{"compound": "reaction FeOF(g) + e⁻ → FeF⁻(g) + O(g)", "method": "ωB97M-V//ωB97X-D3(BJ)", "remark": "not checked against measurements; unsure, as CCSD(T) disagrees; a ground state's spin is unsure", "thermochemical reaction threshold ΔE(0 K) [eV]": 2.70}
{"compound": "the gas-phase ion-pair formation e⁻ + Ti(GeH3)Cl3 → Ti(GeH3)Cl2⁺ (rearranged) + Cl⁻ + e⁻", "method": "PBE0-D3(BJ)//ωB97X-D3(BJ)", "remark": "not checked against measurements; a ground state's spin is unsure", "thermochemical reaction threshold ΔE(0 K) [eV]": 8.49}